r²SCAN predicts that Zn17HfLa (R3m, no. 160) has a per-atom electron population of the occupied La(5d) states of 3.5, a centroid of the occupied La 5d PDOS (E_F = 0) of -2.34 eV, a per-atom electron population of the occupied La(4f) states of 0.2, a centroid of the occupied La 4f PDOS (E_F = 0) of -1.93 eV, a per-atom electron population of the occupied Hf(5d) states of 3.9 and a centroid of the occupied Hf 5d PDOS (E_F = 0) of -2.07 eV.

r2SCAN+U+rVV10 predicts that TiGaTl2Br6 (P-1, no. 2) has a calculated band gap E_g of 1.63 eV.

r2SCAN+rVV10 gives AmCs3O2Cl4 (C2/c, no. 15) a per-atom electron population of the occupied O(2p) states of 4.4, a DOS-weighted average of E − E_VBM over occupied O 2p states of -3.74 eV, a per-atom electron population of the occupied Cl(3p) states of 5.6 and a DOS-weighted average of E − E_VBM over occupied Cl 3p states of -2.29 eV.

r²SCAN gives La3Ge4 (Immm, no. 71) an average atomic basin volume of lanthanum from Bader analysis of 24.8 Å3 and an average atomic basin volume of germanium from Bader analysis of 26.3 Å3.

r²SCAN predicts that the 119Sn Mössbauer spectrum of Sc3Ag4Sn4 (Immm) has a mean IS (vs. CaSnO3 or SnO2) of 1.72 mm/s.

r²SCAN gives UPbLiS4 (Imma, no. 74) a net magnetization of 0.00 Bohr magnetons per atom.

r²SCAN gives AuYLa2 (Imm2, no. 44) a per-atom electron population of the occupied Au(5d) states of 9.5 and a centroid of the occupied Au 5d PDOS (E_F = 0) of -4.86 eV.

r²SCAN gives TaPd5Al2 (I4/mmm) (remark: metallic, and in good metals electrons carry most of the heat) a bulk-to-shear modulus ratio of 2.65, a speed of longitudinal sound waves of 5.23 km/s, a sound velocity v_T (shear mode) of 2.62 km/s, a mean sound speed of 2.94 km/s, a Θ_D of 358 K and a κ_ph,min of 0.97 W/(m·K).

r²SCAN predicts that Pt9VZr2 (P4/mmm, no. 123) has a closest Pt–Pt contact distance of 2.77 Å, a closest V–Pt contact distance of 2.77 Å and a closest Zr–Pt contact distance of 2.82 Å.

r²SCAN predicts that FeNiAl2 (Fm-3m) has a 450 nm reflectance of 43 %, a 550 nm reflectance of 51 %, a 633 nm reflectance of 62 % and a 650 nm reflectance of 62 %.

r²SCAN predicts that MnY3S6 (Cmc21, no. 36) has a stiffness coefficient c11 of 129 GPa, a stiffness coefficient c12 of 39.4 GPa, a stiffness coefficient c13 of 45.5 GPa, a stiffness coefficient c22 of 109 GPa, a stiffness coefficient c23 of 36.4 GPa and a stiffness coefficient c33 of 132 GPa.

r²SCAN gives Ga4Sr3Ge4 (C2/m, no. 12) (remark: metallic, and in good metals electrons carry most of the heat) a bulk-to-shear modulus ratio of 1.66, a speed of longitudinal sound waves of 4.21 km/s, a sound velocity v_T (shear mode) of 2.43 km/s, a mean sound speed of 2.70 km/s, a Θ_D of 280 K and a κ_ph,min of 0.61 W/(m·K).